First-principles data

(100)-oriented Hf1 N6 Ti3 Zr2 surface [C2/m, monoclinic], 9.3 Å film by optB88-vdW → work function Φ 2.74 eV
BaGe5 [Imma], (110) surface, 8.4 Å film by WC → calculated VBM–CBM gap 0.00 eV